Computed values

Co1 Fe1 Mn1 V1 [F-43m], neutral vacant Co site (Va_Co), 32-atom host supercell, chemical potentials taken from the elemental phases; DFT (r2SCAN) (remark: doubtful); formation energy: 2.65 eV
C4 Ga1 V8 [P-1], neutral vacant vanadium site (Va_V) (site 2 of 4), 26-atom host supercell, chemical potentials taken from the elemental phases; r2SCAN-L (remark: doubtful: it includes the strain energy of another functional's geometry); formation energy: 3.25 eV
Cd2 Mg2 S3 Te1 [Cmmm], neutral vacant S site (Va_S) (next to 4 Cd and 2 Mg), 32-atom host supercell, chemical potentials taken from the elemental phases; r2SCAN-L (remark: doubtful: it includes the strain energy of another functional's geometry); formation energy: 2.75 eV
Al2 As5 Ga5 Sb2 [Cm], neutral vacant Sb site (Va_Sb) (next to 3 Al and 1 Ga), 42-atom host supercell, chemical potentials taken from the elemental phases; DFT (PBEsol) (remark: doubtful); formation energy: 2.28 eV
Ca1 Ir1 Pt1 Si2 [P4/nmm], neutral Si self-interstitial (Si_i), 30-atom host supercell, chemical potentials taken from the elemental phases; hybrid DFT (HSE06) (remark: doubtful: it includes the strain energy of another functional's geometry); formation energy: 2.78 eV
Si3 Ti2 [Fmmm], neutral vacant Si site (Va_Si) (site 1 of 2), Si-rich case, periodic cell with 30 atoms; DFT (LDA) (remark: doubtful: it includes the strain energy of another functional's geometry); formation energy: 2.24 eV
Ni13 V2 [P-1], neutral vacant vanadium site (Va_V), Ni-rich case, periodic cell with 30 atoms; MACE-MPA-0 (machine-learned potential); formation energy: 1.77 eV
F6 Li2 W1 [P-31m], neutral vacant Li site (Va_Li), 27-atom host supercell, chemical potentials taken from the elemental phases; PET-OMAD-S (machine-learned potential); formation energy: 1.78 eV
Nb13 Rh3 [Amm2], neutral vacant Nb site (Va_Nb) (site 5 of 7), Nb-rich case, periodic cell with 32 atoms; hybrid DFT (HSE06) (remark: doubtful: it includes the strain energy of another functional's geometry); formation energy: 3.59 eV
Sc5RhPd4 [P4/mmm], neutral Sc-on-Pd antisite (14-fold site), 40-atom cell, from the pure elements; PET-MAD-S 1.6 (machine-learned potential) (remark: doubtful: a label or description may not fit the structure that was computed); formation energy: 2.70 eV
Cu1 Ir1 Mg3 Y3 Zn1 [P3], neutral C at an interstitial site (C_i), 27-atom host supercell, chemical potentials taken from the elemental phases; BEEF-vdW (remark: doubtful: it includes the strain energy of another functional's geometry); formation energy: 0.80 eV
C3 Hf6 N4 Zr1 [C2/m], neutral vacant Hf site (Va_Hf) (next to 6 C), 42-atom host supercell, chemical potentials taken from the elemental phases; DFT (LDA) (remark: doubtful: it includes the strain energy of another functional's geometry); formation energy: 9.34 eV
As1 Au1 Te1 [P-1], neutral H at an interstitial site (H_i), 30-atom host supercell, chemical potentials taken from the elemental phases; hybrid DFT (HSE06) (remark: doubtful: it includes the strain energy of another functional's geometry); formation energy: 0.54 eV
C3 Hf2 N1 V2 [Pmmm], neutral vacant vanadium site (Va_V) (next to 4 C and 2 N), 32-atom host supercell, chemical potentials taken from the elemental phases; vdW-DF-cx (remark: doubtful: it includes the strain energy of another functional's geometry); formation energy: 3.87 eV
Ag1 Bi6 Pt1 [R-3], neutral Pt antisite on the Ag site (Pt_Ag), 32-atom host supercell, chemical potentials taken from the elemental phases; PET-OMAD-S (machine-learned potential); formation energy: -0.95 eV
Mn2ZnGa [P4/mmm], neutral Ga vacancy, 32-atom cell, from the pure elements; MACE-MPA-0 (machine-learned potential); formation energy: 2.10 eV
C2 In1 Se1 Zr4 [P-6m2], neutral vacant Zr site (Va_Zr) (site 2 of 2), 32-atom host supercell, chemical potentials taken from the elemental phases; DFT (PBEsol); formation energy: 5.62 eV
YPdAl5 [P4/mmm], neutral Al vacancy (12-fold site), 28-atom cell, from the pure elements; DFT (r2SCAN); formation energy: 1.58 eV
Ag1 Br1 Cl1, neutral vacant Ag site (Va_Ag) in a sheet, 36-atom host supercell, chemical potentials taken from the elemental phases; DFT (r2SCAN); formation energy: 1.70 eV
B4 In1 P5 [Cm], neutral vacant P site (Va_P) (next to 3 B), 30-atom host supercell, chemical potentials taken from the elemental phases; DFT (PBEsol); formation energy: 1.60 eV
Al1 Ga5 In1 Sb7 [Cm], neutral vacant Ga site (Va_Ga) (site 3 of 5), 28-atom host supercell, chemical potentials taken from the elemental phases; DFT (PBEsol) (remark: doubtful); formation energy: 1.87 eV
Ba2 La1 Pd4 Sn3 [P-4m2], neutral vacant Pd site (Va_Pd) (site 3 of 3), 30-atom host supercell, chemical potentials taken from the elemental phases; DFT (r2SCAN); formation energy: 1.50 eV
CrS2 [R3m], neutral Cr vacancy, 48-atom cell, S-rich; rVV10; formation energy: 3.22 eV
In7P2As4Sb [R3m], neutral P vacancy (site 1 of 2), 42-atom cell, from the pure elements; DFT (LDA) (remark: doubtful: it includes the strain energy of another functional's geometry); formation energy: 2.49 eV